Computed values

## CuBiO<sub>2</sub> (Immm)
r2SCAN results
ΔE relative to Pma2: -180.2 meV per atom